Simulation summary

Q: What does HSE06 give for hafnium-site vanadium in monoclinic hafnium(IV) oxide (P21/c) (charge 0, spin 1/2, about C1 symmetry, nucleus: Hf with 7 O at 2.03 to 2.26 Å, 3.19 Å from the atom with the most spin) (remark: hardly checked against measurements for such a metal; the isotropic part lacks core polarization)?
A: The isotropic component of the ¹⁷⁷Hf hyperfine tensor is 8.79 MHz and the axial part (A∥ − A_iso)/2 of the ¹⁷⁷Hf hyperfine tensor is 0.40 MHz.